- MgAu8Ga2 (P-1): r2SCAN Ga NQCC (absolute value) 10.2 MHz, highest Ga NQR frequency 5.52 MHz
- Ge1 Mn1 N1 O1 (P4/nmm, #129): r2SCAN+rVV10 Ge NQCC (absolute value) 48.1 MHz, highest Ge NQR frequency 8.02 MHz, O-site V_zz -1.60 ×10²¹ V/m², asymmetry parameter of the electric field gradient at O 0.00, O NQCC (absolute value) 0.993 MHz, highest O NQR frequency 0.298 MHz
- Mg1 Rb2 Sb2 Tl1 (Ibam, #72): r2SCAN+rVV10 Mg NQCC (absolute value) 1.49 MHz, highest Mg NQR frequency 0.447 MHz, Tl-site V_zz -4.31 ×10²¹ V/m², asymmetry parameter of the electric field gradient at Tl 0.50, Sb-site V_zz 22.2 ×10²¹ V/m², asymmetry parameter of the electric field gradient at Sb 0.48
- Gd1 Ge1 Mn1 (Pnma, #62): r2SCAN Mn NQCC (absolute value) 14.9 MHz, highest Mn NQR frequency 4.12 MHz, Ge-site V_zz 5.62 ×10²¹ V/m², asymmetry parameter of the electric field gradient at Ge 0.28, Ge NQCC (absolute value) 26.6 MHz, highest Ge NQR frequency 4.41 MHz
- Ge1 Pd2 Sb1 (P21/c, #14): r2SCAN Sb NQCC (absolute value) 82.6 MHz, highest Sb NQR frequency 21.9 MHz
- Ac2 Pb1 S4 (I-42d, #122): r2SCAN+rVV10 S NQCC (absolute value) 5.51 MHz, highest S NQR frequency 3.01 MHz
- Ca1 Ga1 Ni1 (P4/nmm, #129): r2SCAN Ni NQCC (absolute value) 3.72 MHz, highest Ni NQR frequency 1.86 MHz, Ga-site V_zz 2.35 ×10²¹ V/m², asymmetry parameter of the electric field gradient at Ga 0.00, Ga NQCC (absolute value) 9.72 MHz, highest Ga NQR frequency 4.86 MHz
- Cu1 Mg6 Zn1 (I4/mmm, #139): r2SCAN Zn NQCC (absolute value) 2.87 MHz, highest Zn NQR frequency 0.860 MHz
- O12 Pu1 Rb2 Ta3 (R-3m, #166): r2SCAN+U Ta NQCC (absolute value) 2554 MHz, highest Ta NQR frequency 547 MHz
- Ba1 C4 Co3 O12 (R3, #146): r2SCAN+U Co NQCC (absolute value) 95.0 MHz, highest Co NQR frequency 20.3 MHz
- Co1 Pt1 V2 (P4/mmm, #123): r2SCAN Co NQCC (absolute value) 16.6 MHz, highest Co NQR frequency 3.56 MHz
- Ba2 Cu1 Te5 Zr1 (Cmc21, #36): r2SCAN+rVV10 Zr NQCC (absolute value) 22.3 MHz, highest Zr NQR frequency 6.68 MHz